- Zr4Ag3 [I4/mmm], (100)-oriented surface, d_slab = 6.7 Å: HSE06 density of states within about 0.2 eV of the Fermi energy 0.657 states/eV per atom
- WIr2Al [P4/mmm], (110)-oriented surface, d_slab = 4.0 Å: r2SCAN average nearest-neighbor distance 2.582 angstrom, slab thickness between the outermost nuclei 2.265 angstrom, minimum nearest-neighbour distance 2.581 angstrom
- PbCd2Hg2Se5 [P1], neutral Va_Cd (site 1 of 2), 30-atom simulation cell, with respect to the elemental phases: PBEsol defect formation enthalpy ΔH_f 2.5 eV
- YSc4 [C2/m], neutral Sc_Y, Y-rich case, periodic cell with 30 atoms: PET-OMat-S (machine-learned potential) defect formation enthalpy ΔH_f -0.1 eV